Calculated properties

Task: estimate the PET-MAD-S 1.6+D3(BJ) (machine-learned potential) result for BaSnO3 (Imma) (+0.8% uniaxial strain along [001]) (remark: doubtful).
Answer: energy relative to the unstrained structure 0.684 meV/atom and uniaxial stress (tension positive) 1.985 GPa

Task: estimate the MACE-MPA-0 (machine-learned potential) result for Hf3Zr2O10 (I4/mmm) (+1.5% biaxial strain in the (001) plane).
Answer: energy relative to the unstrained structure 9.185 meV/atom and average in-plane normal stress (+ tensile, − compressive) 8.605 GPa

Q: What does PET-OMAD-S (machine-learned potential) give for SrBi2Ta2O9 (I4/mmm) (-3% biaxial strain in the (001) plane, other dimensions held)?
A: The energy relative to the unstrained structure is 33.79 meV/atom and the average in-plane normal stress (+ tensile, − compressive) is -14.46 GPa.

Q: What does PET-OMat-S (machine-learned potential) give for ZnSiO3 (C2/m) (-1.5% uniaxial strain along [010])?
A: The energy relative to the unstrained structure is 2.130 meV/atom and the uniaxial stress (tension positive) is -4.649 GPa.

Task: estimate the SevenNet-0+D3(BJ) (machine-learned potential) result for GaAl2B3N6 (Cm) (-1.5% uniaxial strain along [100]).
Answer: energy relative to the unstrained structure 2.204 meV/atom and uniaxial stress (tension positive) -5.805 GPa

Q: What does rigid-ion Morse (force field) give for Ti3SnO8 (C2/m) (+1.2% biaxial strain in the (001) plane)?
A: The energy relative to the unstrained structure is 3.670 meV/atom and the average in-plane normal stress (+ tensile, − compressive) is 4.457 GPa.

Q: What does MACE-MPA-0 (machine-learned potential) give for Fe (I4/mmm) (+2.4% biaxial strain in the (001) plane) (remark: doubtful)?
A: The energy relative to the unstrained structure is 2.326 meV/atom and the average in-plane normal stress (+ tensile, − compressive) is 1.059 GPa.

Q: What does PET-OMat-S (machine-learned potential) give for InAlN2 (P3m1) (+0.75% uniaxial strain along [1-100])?
A: The energy relative to the unstrained structure is 0.495 meV/atom and the uniaxial stress (tension positive) is 1.593 GPa.

Task: estimate the MACE-MPA-0 (machine-learned potential) result for Mg4PbSiO8 (F-43m) (+3% biaxial strain in the (111) plane, other dimensions held).
Answer: energy relative to the unstrained structure 19.93 meV/atom and average in-plane normal stress (+ tensile, − compressive) 8.941 GPa

Task: estimate the PET-OMat-S (machine-learned potential) result for MnZnS2 (Cm) (+2% biaxial strain in the (010) plane).
Answer: energy relative to the unstrained structure 5.784 meV/atom and average in-plane normal stress (+ tensile, − compressive) 2.163 GPa

Task: estimate the PET-MAD-S 1.6 (machine-learned potential) result for Ba2ZrSnO6 (P4/mmm) (+1.5% uniaxial strain along [001]).
Answer: energy relative to the unstrained structure 2.647 meV/atom and uniaxial stress (tension positive) 3.842 GPa

Q: What does DFT (PBE) give for Au5Sn (R32) (-2.25% biaxial strain in the (0001) plane, other dimensions held) (remark: doubtful)?
A: The energy relative to the unstrained structure is 17.04 meV/atom.